* C5Nb2Ta3 [R-3m, No. 166], under uniaxial strain of -1% in the [11-20] direction: PET-OMat-S (machine-learned potential) energy relative to the unstrained cell 1.315 meV/atom, uniaxial stress, positive in tension -3.810 GPa
* N4Nb3Ta [Pmmm, No. 47]: rSCAN density of states within about 0.2 eV of the Fermi level 0.417 states/eV per atom